Crystal  Symmetry  Functional  Plasma energy [eV]  Root-mean-square Fermi velocity [×10⁵ m/s]  Bulk resistivity × electron mean free path [×10⁻¹⁶ Ω m²]  min. plasma freq. [eV]  Largest principal value of ωp [eV]  Electrical resistivity times electron mean free path (ρ·λ) for transport along the best axis [×10⁻¹⁶ Ω m²]
tetragonal BiAu2Ag  P4/mmm  r²SCAN  6.30  9.30  12.1  5.83  6.52  11.3